| crystal | symmetry | case | functional | density of states within about 0.2 eV of the Fermi level [states/eV per atom] |
|---|---|---|---|---|
| CoNiSi4 | R-3m | uniaxially strained by +1.5% along [0001] | PBE+D2 | 0.184 |
| MoSn2Te6 | R-3 | - | LDA | 0.632 |
| Ta2S5 | Cmmm | at p = 1.5 GPa | LDA | 0.536 |
| CaNSe3 | R-3 | - | r2SCAN | 0.156 |